With DFT (r2SCAN), we obtain for Pt1 Ta1 (No. 129) (biaxial ε∥ = -1.5%, (100) plane) (remark: without LO-TO splitting) a highest optical phonon frequency at Γ of 185 cm⁻¹.
Calculations on Ag1 Ba1 La1 S3 (No. 63) ([001] axis strained uniaxially by +3%) with hybrid DFT (HSE06) (remark: without LO-TO splitting) yield a highest optical phonon frequency at Γ of 265 cm⁻¹.
With PET-OMAD-S (machine-learned potential), we obtain for Hg3 I3 P1 (No. 6) (remark: without LO-TO splitting) a highest optical phonon frequency at Γ of 336 cm⁻¹.
Calculations on Ba1 Cu1 Ga1 Sr1 (No. 160) with DFT-PBEsol (remark: without LO-TO splitting) yield a highest optical phonon frequency at Γ of 174 cm⁻¹.
Calculations on Hg1 Mg2 Te5 Zn2 (No. 160) with DFT (r2SCAN) (remark: without LO-TO splitting) yield a highest optical phonon frequency at Γ of 284 cm⁻¹.
With r2SCAN+D3(BJ), we obtain for Hf1 S2 Se2 Sn1 (No. 8) (-4.5% strain along [001], no Poisson relaxation) (remark: without LO-TO splitting) a highest optical phonon frequency at Γ of 332 cm⁻¹.
Calculations on ScTaO4 (C2/c) (-3.6% biaxial strain in the (001) plane) with hybrid DFT (HSE06) (remark: without LO-TO splitting) yield a highest optical phonon frequency at Γ of 869 cm⁻¹.
Calculations on LaMgAuAg (R3m) with hybrid DFT (HSE06) (remark: without LO-TO splitting) yield a highest optical phonon frequency at Γ of 233 cm⁻¹.
With DFT-PBEsol, we obtain for Sc1 Y1 Zr1 (No. 107) (remark: without LO-TO splitting) a highest optical phonon frequency at Γ of 192 cm⁻¹.
With hybrid DFT (HSE06), we obtain for A15 V3Si (No. 223) ([110] axis strained uniaxially by -3%) (remark: without LO-TO splitting) a highest optical phonon frequency at Γ of 379 cm⁻¹.
Calculations on La2 Sn1 Zn1 (No. 25) with hybrid DFT (HSE06) (remark: without LO-TO splitting) yield a highest optical phonon frequency at Γ of 155 cm⁻¹.
Calculations on As1 Ga1 In1 P1 (No. 115) ([001] axis strained uniaxially by -0.75%) with GFN1-xTB (tight binding) (remark: without LO-TO splitting) yield a highest optical phonon frequency at Γ of 349 cm⁻¹.